Q: What does HSE06 give for C on Hf's site near the interface of monoclinic HfO2(001) on amorphous SiO2 (0.4 Å into monoclinic HfO2 from interface 2, site bonded to 7 O) (remark: one site in one model; includes a wider rearrangement of the stack; its depth differs with its charge; this method missed its lab check)?
A: The height of the 0/-2 charge-state transition level above the valence band maximum of monoclinic HfO2 is 4.52 eV, the thermodynamic transition level (0/-2) below the monoclinic HfO2 CBM is 1.16 eV, the (0/-2) charge transition level above the VBM of amorphous SiO2 is 5.13 eV and the CTL (0/-2) depth below the a-SiO2 CBM is 2.34 eV.